{"compound": "2H-molybdenum(IV) selenide", "space_group": "#194", "system": "vanadium dopant on a Mo site", "method": "r2SCAN+rVV10 with HSE06 band edges", "remark": "not converged with the cell's size; less sure for a partly filled d or f shell; this method missed its lab check", "transition level above valence band (0/-1) [eV]": 0.33, "transition level below conduction band (0/-1) [eV]": 1.07}
{"compound": "tetragonal ordered AlSb₀.₅As₀.₅", "space_group": "#115", "system": "Sn dopant on an Al site (Sn_Al), chemically ordered alloy", "method": "r2SCAN+rVV10 with HSE06 band edges + a hydrogenic model with r2SCAN's band mass", "remark": "spin-orbit coupling matters here, and is left out; this method missed its lab check", "transition level above valence band (+1/0) [eV]": 1.31, "transition level below conduction band (+1/0) [eV]": 0.02}
{"compound": "bixbyite dysprosium sesquioxide", "system": "P dopant on an O site (P_O)", "method": "DD-RSH-CAM", "remark": "an unsure finite-size correction; the host's gap may be too wide; this method missed its lab check; 4f levels left out", "transition level above valence band (+7/+5) [eV]": 2.15, "transition level below conduction band (+7/+5) [eV]": 4.57}
{"compound": "luzonite Ga3AlAs4", "space_group": "P-43m", "system": "interstitial Ru, an ordered alloy", "method": "r2SCAN with HSE06 band edges", "remark": "a lower state may be missing; less sure for a partly filled d or f shell", "transition level above valence band (+2/+1) [eV]": 0.37, "transition level below conduction band (+2/+1) [eV]": 1.30, "transition level above valence band (+1/0) [eV]": 0.68, "transition level below conduction band (+1/0) [eV]": 1.00}
{"compound": "diamond (carbon)", "system": "C self-interstitial (Cᵢ), M_tot = 1 μ_B at q = +1, M_tot = 0 μ_B at q = 0", "method": "HSE06", "remark": "the spin is unsure; may be a broken-symmetry spin state", "transition level above valence band (+1/0) [eV]": 1.10, "transition level below conduction band (+1/0) [eV]": 4.19}
{"compound": "monoclinic zirconium(IV) oxide", "system": "As dopant on an O site (As_O), oxygen site having 3 zirconium neighbours, mean distance 2.09 Å, excess of spin-up over spin-down worth 1 μB at charge +2 and 0 μB at charge +1", "method": "HISS", "remark": "it has rearranged away from the named sites; one charge is never the lowest (negative U); this method missed its lab check", "transition level above valence band (+2/+1) [eV]": 3.28, "transition level below conduction band (+2/+1) [eV]": 2.85}
{"compound": "monoclinic hafnium(IV) oxide", "space_group": "#14", "system": "vacancy-Ca pair (V_O–Ca_Hf), O site with 3 Hf ligands, mean bond length 2.08 Å, net spin moment 0 μB when the charge is +2 and 1 μB when it is +1, metastable geometry at charge +1", "method": "HSE06", "remark": "one charge is never the lowest (negative U)", "transition level above valence band (+2/+1) [eV]": 3.91, "transition level below conduction band (+2/+1) [eV]": 1.81}
{"compound": "4H-carborundum", "space_group": "#186", "system": "Si-C pair (Si_C–C_Si), lowest-energy configuration for each charge state", "method": "r²SCAN", "remark": "not checked against measurements", "transition level above valence band (+1/0) [eV]": 0.21, "pressure coefficient of the transition level's height above the valence band (+1/0) [meV/GPa]": 5, "pressure coefficient of the transition level's depth below the conduction band (+1/0) [meV/GPa]": -3}
{"compound": "wurtzite AlN", "space_group": "P63mc", "system": "Be on Al's site next to a vacancy of Al, in its lowest form at each charge", "method": "HSE06", "remark": "the spin is unsure; its two charges lie on unlike sites or axes; not checked against measurements", "transition level above valence band (0/-1) [eV]": 1.51, "pressure coefficient of the transition level's height above the valence band (0/-1) [meV/GPa]": -12, "pressure coefficient of the transition level's depth below the conduction band (0/-1) [meV/GPa]": 56}
{"compound": "β-gallium sesquioxide", "space_group": "#12", "system": "K dopant on a Ga site (K_Ga), gallium site having 6 oxygen neighbours, mean distance 2.00 Å, excess of spin-up over spin-down worth 1 μB at charge -1 and 0 μB at charge -2", "method": "DD-r2SCAN", "remark": "one charge is never the lowest (negative U)", "transition level above valence band (-1/-2) [eV]": 2.39, "transition level below conduction band (-1/-2) [eV]": 3.16}
{"compound": "zinc-blende InSb", "space_group": "F-43m", "system": "interstitial Au", "method": "HSE06 + a hydrogenic model with r2SCAN's band mass", "remark": "an unsure finite-size correction; a lower state may be missing; spin-orbit coupling matters here, and is left out; less sure for a partly filled d or f shell; this method missed its lab check", "transition level above valence band (+1/0) [eV]": 0.36, "transition level below conduction band (+1/0) [eV]": 0.00}
{"compound": "zircon (ZrSiO₄)", "system": "Ti dopant on a Si site (Ti_Si)", "method": "HSE06", "remark": "less sure for a partly filled d or f shell; a charge may not be stable; the carriers may be the host's own; the host's gap may be too narrow; this method missed its lab check", "transition level above valence band (+2/0) [eV]": 0.15, "transition level below conduction band (+2/0) [eV]": 6.31}
{"compound": "substitutional CO on the S site in freestanding single-layer 1T-HfS₂", "method": "r2SCAN+rVV10+SOC", "remark": "one charge is never the lowest in HSE06 (negative U); such values missed their lab check", "transition level above valence band (+2/+1) [eV]": 0.79, "transition level below conduction band (+2/+1) [eV]": 0.78, "transition level relative to the vacuum level (+2/+1) [eV]": -5.85}
{"compound": "tetragonal PbTiO3", "space_group": "P4mm", "system": "Ir on Pb's site", "method": "r2SCAN with HSE06 band edges", "remark": "spin-orbit coupling matters here, and is left out; less sure for a partly filled d or f shell; the host's gap is unsure", "transition level above valence band (0/-1) [eV]": 1.28, "transition level below conduction band (0/-1) [eV]": 1.78}
{"compound": "diamond cubic elemental silicon", "space_group": "#227", "system": "Cl-C pair (Clᵢ–C_Si), net magnetization 1 μB (q = 0), 0 μB (q = -1), metastable geometry for q = -1", "method": "DD-r2SCAN", "remark": "one charge would lose its carrier to a band", "transition level above valence band (0/-1) [eV]": 1.19, "transition level below conduction band (0/-1) [eV]": -0.04}
{"compound": "bixbyite In2O3", "space_group": "Ia-3", "system": "Rh on In's site, on the In site with 6 O neighbours at a mean 2.18 Å, net spin 1 μB at charge +1 and 0 μB at charge 0", "method": "DD-r2SCAN", "transition level above valence band (+1/0) [eV]": 1.83, "transition level below conduction band (+1/0) [eV]": 1.69}
{"compound": "alpha-Al2O3", "space_group": "R-3c", "system": "Hf on Al's site next to La on Al's site, in its lowest form at each charge", "method": "r²SCAN", "remark": "its two charges lie on unlike sites or axes; not checked against measurements", "transition level above valence band (0/-1) [eV]": 6.54, "pressure coefficient of the transition level's height above the valence band (0/-1) [meV/GPa]": 20, "pressure coefficient of the transition level's depth below the conduction band (0/-1) [meV/GPa]": 30}
{"compound": "cubic gallium(III) antimonide", "system": "Rh dopant on a Ga site (Rh_Ga)", "method": "HSE06", "remark": "an unsure finite-size correction; spin-orbit coupling matters here, and is left out; less sure for a partly filled d or f shell; a lower state may be missing", "transition level above valence band (0/-1) [eV]": 0.50, "transition level below conduction band (0/-1) [eV]": 0.38}
{"compound": "rhombohedral Bi2Te3", "space_group": "R-3m", "system": "interstitial P", "method": "DD-RSH-CAM", "remark": "a lower state may be missing; spin-orbit coupling matters here, and is left out; this method missed its lab check", "transition level above valence band (+3/-1) [eV]": 0.37, "transition level below conduction band (+3/-1) [eV]": 0.33}
{"compound": "tetragonal ordered In₀.₅Al₀.₅P", "space_group": "#115", "system": "Nb dopant on an Al site (Nb_Al)", "method": "G₀W₀@r2SCAN + r2SCAN relaxation energies", "remark": "less sure for a partly filled d or f shell; not converged with the cell's size; not checked against measurements", "transition level above valence band (+2/+1) [eV]": 0.48}
{"compound": "tetragonal Zn₂SnO₄ (dizinc stannate)", "space_group": "#91", "system": "As dopant on a Zn site (As_Zn), site 4a, first coordination shell 6 × O, average site–O distance 2.13 Å", "method": "r2SCAN with HSE06 band edges", "remark": "an unsure finite-size correction; the host's gap may be too narrow", "transition level above valence band (+3/+1) [eV]": 2.07, "transition level below conduction band (+3/+1) [eV]": 1.20}
{"compound": "MgZn3Se4", "space_group": "P-43m", "system": "Pd on Zn's site, an ordered alloy", "method": "r2SCAN with HSE06 band edges", "remark": "less sure for a partly filled d or f shell; the host's gap may be too narrow", "transition level above valence band (+1/0) [eV]": 0.62, "transition level below conduction band (+1/0) [eV]": 2.01, "transition level above valence band (0/-1) [eV]": 1.53, "transition level below conduction band (0/-1) [eV]": 1.11}
{"compound": "cubic yttrium sesquioxide", "system": "Sb dopant on an Y site (Sb_Y), yttrium site having 6 oxygen neighbours, mean distance 2.28 Å, excess of spin-up over spin-down worth 1 μB at charge +1 and 0 μB at charge 0", "method": "HSE06", "remark": "one charge is never the lowest (negative U)", "transition level above valence band (+1/0) [eV]": 2.63, "transition level below conduction band (+1/0) [eV]": 3.03}
{"compound": "cubic ordered Mg₀.₇₅Cd₀.₂₅Te", "space_group": "#215", "system": "Au dopant on a Mg site (Au_Mg), chemically ordered alloy", "method": "DD-RSH-CAM", "remark": "spin-orbit coupling matters here, and is left out; less sure for a partly filled d or f shell; this method missed its lab check", "transition level above valence band (+1/0) [eV]": 0.47, "transition level below conduction band (+1/0) [eV]": 2.89, "transition level above valence band (0/-1) [eV]": 1.01, "transition level below conduction band (0/-1) [eV]": 2.35}